DFT results

When Co substituting for Si in ZrNi2Si2 (space group I4/mmm) (1 in 10) is calculated with BEEF-vdW, the substitution energy is 2.04 eV.
When In5NP4 (space group R3m) is calculated with GGA-PBEsol, the shear modulus (Hill average) is 30.89 GPa, the Young's modulus (Hill average) is 81.09 GPa, the elastic constant C11 is 116.3 GPa, the elastic constant C12 is 50.84 GPa, the elastic constant C13 is 44.35 GPa and the elastic constant C33 is 138.6 GPa.
When a neutral rhodium-site vacancy in SnRhZr₆ (space group Pm3̄, no. 200) (32-atom cell, chemical potentials of the pure elements) is calculated with rev-vdW-DF2 (remark: doubtful: it includes the strain energy of another functional's geometry), the formation energy is 3.77 eV.
We ran CAM-B3LYP on an yttrium-on-hafnium substitution in tetragonal strontium hafnium oxide (space group I4/mcm, no. 140) (substituted fraction x = 1/6) (remark: doubtful: the cell's symmetry or starting geometry may have kept it from a lower structure) and found that its calculated widest gap near the Fermi level is 4.909 eV, its calculated gap between filled and empty levels is 0.000 eV and its largest spin moment on one atom is 0.241 μB. When undoped SrHfO3 (cubic perovskite, Pm-3m) is measured, the band gap is 6.1 eV.
We ran HSE06 hybrid DFT on Pt₂IrRh (space group F222, no. 22) and found that its calculated band gap is 0.00 eV.
When NaMg7C12 (space group P-1) (far pair) is calculated with DFT-LDA (remark: doubtful: it includes the strain energy of another functional's geometry), the interaction energy of the pair (negative for attraction) is -0.228 eV.
We ran HSE06 hybrid DFT on ZnCd₃Te₄ (space group Pmc2₁, no. 26) and found that its lattice constant a is 4.554 Å, its lattice constant b is 15.82 Å, its lattice constant c is 7.480 Å, its density is 5.626 g/cm³, its mean distance to the nearest neighbour is 2.754 Å and its shortest distance between two atoms is 2.663 Å.
We ran GGA-PBEsol on Sn (elemental tin) (space group Cmcm, no. 63) and found that its bulk modulus is 36 GPa. Experiment gives Sn (I41/amd) a bulk modulus of 56.82 GPa (diamond anvil XRD).